| Formula | Case | Functional | Remark | Infrared intensity per cell for polarization perpendicular to the surface [km/mol] |
|---|---|---|---|---|
| alpha-cristobalite SiO₂ (101) surface carrying 4.9 × 10¹⁴ single silanols/cm² | band of the Ru-C stretch of CH bonded to two C and Ru (one mode per cell) at the reacting site after the step O-H* + RuCp2 → O-Ru(C5H5)* + CpH, 1.6 nm² cell | r²SCAN+rVV10 | not checked against measurements; the product may have lower forms; less sure, as it couples to atoms that were held | 0.0 |
| bare p(2x2) Si(100) slab with buckled Si–Si dimers | band of the symmetric Si-C stretch of CH3 bonded to Si (one mode per cell) at the reacting site after the step SiMe3(NMe2) → SiMe3* + NMe2*, 1.2 nm² cell | rev-vdW-DF2 | not checked against measurements; the product may have lower forms | 3.2 |